DFT results

| Formula | System | Theory | Remark | Result |
|---|---|---|---|---|
| elementary step CH3OH* + * → CH3O* + H* on Ru(10-15) | - | harmonic transition-state theory on optB88-vdW//rev-vdW-DF2 | the same calculation in rev-vdW-DF2 missed its lab check on barriers | log10 of the forward rate constant in s⁻¹ at 200 °C 10.0; log10 of the forward rate constant in s⁻¹ at 300 °C 10.5; log10 of the forward rate constant in s⁻¹ at 400 °C 10.9; log10 of the backward rate constant in site⁻¹ s⁻¹ at 300 °C and unit coverages 2.4; log10 of the probability of reaction per surface impingement from the gas at 300 °C 0.0 |
| reaction NH* + O* → OH* + N* on Ir(111) | - | harmonic transition-state theory on optB88-vdW//rev-vdW-DF2 | the same calculation in rev-vdW-DF2 missed its lab check on barriers | log10 of the forward rate constant in s⁻¹ at 200 °C, per site at unit coverages -2.4; log10 of the forward rate constant in s⁻¹ at 300 °C, per site at unit coverages 0.3; log10 of the forward rate constant in s⁻¹ at 400 °C, per site at unit coverages 2.3; log10 of the backward rate constant in site⁻¹ s⁻¹ at 300 °C and unit coverages 4.1 |
| loss of one Cl atom from adsorbed CH3Cl to the surface, forming CH3* and Cl*, on Si-terminated MoSi2(112) in the tetragonal phase | - | harmonic transition-state theory on RPBE//rev-vdW-DF2 | - | log10 of the forward rate constant in s⁻¹ at 200 °C 4.2; log10 of the forward rate constant in s⁻¹ at 300 °C 5.5; log10 of the forward rate constant in s⁻¹ at 400 °C 6.5; log10 of the backward rate constant in site⁻¹ s⁻¹ at 300 °C and unit coverages -14.3; log10 of the probability of reaction per surface impingement from the gas at 300 °C -9.8 |
| the reaction SiF2* → SiF* + F* on Si-terminated tetragonal WSi2(112) | - | harmonic transition-state theory on optB88-vdW//rev-vdW-DF2 | the same calculation in rev-vdW-DF2 missed its lab check on barriers; the surface itself rearranges | log10 of the forward rate constant in s⁻¹ at 200 °C 4.0; log10 of the forward rate constant in s⁻¹ at 300 °C 5.5; log10 of the forward rate constant in s⁻¹ at 400 °C 6.5; log10 of the backward rate constant in site⁻¹ s⁻¹ at 300 °C and unit coverages 5.3; log10 of the probability of reaction per surface impingement from the gas at 300 °C 0.0 |
| the reaction cyclo[C(CH2CH3)(O)CCCHCH]* → CH3CH2C(C)(O)CHCHC* on Rh(211) | - | harmonic transition-state theory on r2SCAN+rVV10//rev-vdW-DF2 | the same calculation in rev-vdW-DF2 missed its lab check on barriers; the slab's lower magnetic state isn't used | log10 of the forward rate constant in s⁻¹ at 200 °C 8.3; log10 of the forward rate constant in s⁻¹ at 300 °C 9.1; log10 of the forward rate constant in s⁻¹ at 400 °C 9.7; base-10 logarithm of the reverse reaction rate constant in s⁻¹ at 300 °C 2.9 |
| elementary step CHNH2* + * → CHNH* + H* on Mo(110) | - | harmonic transition-state theory on rev-vdW-DF2 | this method missed its lab check on barriers | log10 of the forward rate constant in s⁻¹ at 200 °C 7.0; log10 of the forward rate constant in s⁻¹ at 300 °C 8.1; log10 of the forward rate constant in s⁻¹ at 400 °C 8.9; log10 of the backward rate constant in site⁻¹ s⁻¹ at 300 °C and unit coverages -3.0 |
| Nb(CH3)2* → Nb(CH3)* + CH3* on Si-terminated NbSi2(10-12) | - | harmonic transition-state theory on RPBE//rev-vdW-DF2 | a bond is so stretched that an adsorbate may be little more than its pieces | log10 of the forward rate constant in s⁻¹ at 200 °C 13.0; log10 of the forward rate constant in s⁻¹ at 300 °C 13.1; log10 of the forward rate constant in s⁻¹ at 400 °C 13.1 |
| the reaction Ni(EtCp)2* → Ni(EtCp)* + (EtCp)* on Ni-terminated δ-Ni2Si(100) (axes b < a < c) | - | harmonic transition-state theory on rev-vdW-DF2 | this method missed its lab check on barriers; the path may rise further; only an estimate, as no saddle converged | log10 of the forward rate constant in s⁻¹ at 200 °C 5.6; log10 of the forward rate constant in s⁻¹ at 300 °C 6.7; log10 of the forward rate constant in s⁻¹ at 400 °C 7.5; log10 of the backward rate constant in site⁻¹ s⁻¹ at 300 °C and unit coverages -15.5; log10 of the probability of reaction per surface impingement from the gas at 300 °C 0.0 |
| reaction Co(CH3C(O)CHC(CH2)O)(acac)* → Co(acac)* + CH3C(O)CHC(CH2)O* on Si-terminated CoSi2(111) | acac: acetylacetonate | harmonic transition-state theory on r2SCAN+rVV10//rev-vdW-DF2 | the same calculation in rev-vdW-DF2 missed its lab check on barriers; the barrier may be too low, as DFT didn't follow the whole path; the barrier may be far too high, as the path may not begin at the reactant's lowest pose | log10 of the forward rate constant in s⁻¹ at 200 °C 11.6; log10 of the forward rate constant in s⁻¹ at 300 °C 11.9; log10 of the forward rate constant in s⁻¹ at 400 °C 12.1; log10 of the backward rate constant in site⁻¹ s⁻¹ at 300 °C and unit coverages 5.9 |